Calculated properties

ZrHfO4 (space group Pc, #7), strontium–carbon defect pair (SrHf–CO), polar orthorhombic phase, Hf and Zr in alternate (001) planes, charge -1, spin 1/2, on the O site with 2 Hf and 1 Zr at a mean 2.11 Å, about C1 symmetry, nucleus: Sr with 7 O at 2.36 to 3.06 Å and 1 C at 2.61 Å, part of the defect, 2.61 Å from the atom with the most spin by HSE06 (remark: the isotropic part lacks core polarization) → strontium-87 hyperfine tensor eigenvalue closest to zero 2.19 MHz, intermediate-magnitude principal value of the ⁸⁷Sr hyperfine tensor 3.95 MHz, ⁸⁷Sr hyperfine principal component Azz (largest in magnitude) 4.71 MHz